Computed values

At the r2SCAN+rVV10 level, the reaction O-Zr(NMe2)3* + H2O → O-Zr(NMe2)2(OH)* + HNMe2 (co-reactant's ligand exchange; following O-H* + Zr(NMe2)4 → O-Zr(NMe2)3* + HNMe2; the grafted Zr is bonded to one O and one OH of the surface) on α-cristobalite SiO2(101) with 4.9 single silanols per nm² (1.63 nm² cell) (remark: the starting surface has a lower form) shows a ΔZPE_ads before reaction of 0.13 eV.

According to rev-vdW-DF2//r2SCAN+rVV10, tricarbonyl(trimethylenemethane)ruthenium adsorbed on a full inhibitor layer of bis(dimethylamino)dimethylsilane (bound by SiMe2(NMe2)2 + H* → SiC4H12N* + C2H7N; 1.7 per nm²), less one molecule per cell, on amorphous HfO2 with 6.7 OH per nm² (1.19 nm² cell) (remark: not checked against measurements; one patch of a glass that a learned potential made) has a ΔE_ads for the molecularly adsorbed state (negative = stable) of -0.75 eV.

At the ωB97M-V//ωB97X-D3(BJ) level, the gas-phase protolysis Pt(MeCp)(CH3)3 + HI → Pt(MeCp)(CH3)2I + CH4 (remark: this method missed its lab check on activation energies) shows a TS enthalpy at 298 K relative to separated reactants (singlet pathway, step 2 of 2) of 69.3 kJ/mol.

At the scalar-relativistic LDA level, an isolated pair of neutral Mg and Cr atoms (lowest electronic state found, head-on collision, by centre-of-mass energy) (remark: not checked against measurements) shows a distance of closest approach r0 at E = 1 eV of 2.011 Å, a distance of closest approach r0 at E = 3 eV of 1.795 Å, a distance of closest approach r0 at E = 10 eV of 1.457 Å, a distance of closest approach r0 at E = 30 eV of 1.166 Å, a distance of closest approach r0 at E = 100 eV of 0.889 Å and a distance of closest approach r0 at E = 300 eV of 0.630 Å.